Simulation summary

| formula | space group | case | theory | remark | result |
|---|---|---|---|---|---|
| titanium disilicide (TiSi<sub>2</sub>) | Fddd, No. 70 | random substitution of silicon by boron, defect-to-lattice-site ratio 2.9:100, corresponding to 4% of the silicon positions | PBEsol | - | shortest distance from B to the nearest B 2.85 Å; shortest distance from B to the nearest Ti 2.36 Å; shortest distance from B to the nearest Si 2.02 Å; shortest distance from Ti to the nearest Ti 2.97 Å; shortest distance from Ti to the nearest Si 2.43 Å; shortest distance from Si to the nearest Si 2.41 Å |
| cobalt disilicide (CoSi<sub>2</sub>) | Fm-3m, No. 225 | random substitution of silicon by boron, defect-to-lattice-site ratio 5.8:100, corresponding to 9% of the silicon positions | PBEsol | many defects may have changed form on relaxing | shortest distance from B to the nearest B 3.04 Å; shortest distance from B to the nearest Co 1.98 Å; shortest distance from B to the nearest Si 2.14 Å; shortest distance from Co to the nearest Co 2.56 Å; shortest distance from Co to the nearest Si 2.18 Å; shortest distance from Si to the nearest Si 2.43 Å |
| copper (Cu) | Fm-3m, No. 225 | randomly distributed B interstitials, 2.9 defects per 100 lattice sites | PBEsol | - | shortest distance from B to the nearest B 1.74 Å; shortest distance from B to the nearest Cu 1.91 Å; shortest distance from Cu to the nearest Cu 2.30 Å |
| titanium (Ti) | P6<sub>3</sub>/mmc, No. 194 | randomly distributed B interstitials, 6.2 defects per 100 lattice sites | PBEsol | - | shortest distance from B to the nearest B 3.10 Å; shortest distance from B to the nearest Ti 2.12 Å; shortest distance from Ti to the nearest Ti 2.60 Å |
| amorphous Ru80B20 | - | melt-quenched | PBEsol | a learned potential made the glass | shortest distance from B to the nearest B 1.76 Å; shortest distance from B to the nearest Ru 2.02 Å; shortest distance from Ru to the nearest Ru 2.40 Å |
| cobalt monosilicide (CoSi) | P2<sub>1</sub>3, No. 198 | random substitution of silicon by boron, defect-to-lattice-site ratio 3.1:100, corresponding to 6% of the silicon positions | PBEsol | - | shortest distance from B to the nearest B 2.61 Å; shortest distance from B to the nearest Si 2.53 Å; shortest distance from B to the nearest Co 2.08 Å; shortest distance from Si to the nearest Si 2.60 Å; shortest distance from Si to the nearest Co 2.22 Å; shortest distance from Co to the nearest Co 2.49 Å |
| a-Rh<sub>80</sub>B<sub>20</sub> | - | from a melt-quench simulation | PBEsol | a learned potential made the glass | shortest distance from B to the nearest B 1.91 Å; shortest distance from B to the nearest Rh 2.01 Å; shortest distance from Rh to the nearest Rh 2.42 Å |
| NiSi | Pnma | randomly placed B atoms on Si sites, 3.1 per 100 lattice sites, or 6% of the Si sites | PBEsol | - | shortest distance from B to the nearest B 2.61 Å; shortest distance from B to the nearest Si 2.44 Å; shortest distance from B to the nearest Ni 2.04 Å; shortest distance from Si to the nearest Si 2.55 Å; shortest distance from Si to the nearest Ni 2.23 Å; shortest distance from Ni to the nearest Ni 2.46 Å |
| amorphous Rh65B35 | - | melt-quenched | PBEsol | not fully relaxed; a learned potential made the glass | shortest distance from B to the nearest B 1.81 Å; shortest distance from B to the nearest Rh 1.99 Å; shortest distance from Rh to the nearest Rh 2.47 Å |